Computed values

F₆Fr₂Ru [P3̄m1] by DFT-r2SCAN → calculated lowest direct bandgap 0.67 eV, calculated electronic band gap E<sub>g</sub> with SOC included 0.67 eV
Co<sub>5</sub>Ga<sub>3</sub> [Cmmm] by DFT-r2SCAN → ρλ along the worst axis 17.2 ×10⁻¹⁶ Ω m², spin polarization of the current 97 %
Ca<sub>2</sub>V<sub>3</sub>O<sub>8</sub> [P6<sub>3</sub>] by r²SCAN+U → B/G 4.44, v<sub>l</sub> 6.59 km/s, speed of sound (transverse waves) 2.74 km/s, average sound velocity 3.11 km/s, T<sub>D</sub> 399 K, minimal lattice thermal conductivity (k<sub>min</sub>) 1.3 W m-1 K-1
hexagonal Y(OH)<sub>3</sub> by GW (G0W0@r²SCAN) → calculated energy gap 6.72 eV
LiMn<sub>3</sub>F<sub>7</sub> [Cmcm] by r²SCAN+U → E<sub>f</sub> -2.93 eV atom⁻¹
TbY<sub>3</sub>V<sub>4</sub>O<sub>16</sub> [C222] by DFT-r2SCAN → V/N 13.3 Å^3/atom
LaNi<sub>6</sub>Cu<sub>6</sub> [Immm] by DFT-r2SCAN → mean Bader charge on lanthanum atoms 1.51 e, mean Bader charge on nickel atoms -0.23 e, mean Bader charge on copper atoms -0.02 e
Cs3TbEr2S6 [C2/m] by r²SCAN+rVV10 → electron effective mass along a 0.43 mₑ, electron effective mass m<sub>e</sub>* along the b direction 0.43 mₑ, effective electron mass along c* 0.55 mₑ